Simulation summary

ordered In0.25Al0.75Sb in P-43m
functional: PET-OMat-S (machine-learned potential)
isotropic average of the lattice thermal conductivity tensor at room temperature: 15.71 W m-1 K-1
average κL at room temperature (isotopically pure): 15.86 W m-1 K-1